Computed values

gas-phase reaction PbCl2 → PbCl + Cl | PBE0-D3(BJ) | Pb-Cl bond distance to the departing ligand in the reactant complex 2.454 angstrom | total Mayer-Wiberg bond order to the leaving ligand 0.92 | relaxed force constant of the breaking bond 175 N/m | Bader charge of the leaving ligand in the reactant -0.58 e | bond snapping energy (electronic, unrelaxed fragments) 385 kJ/mol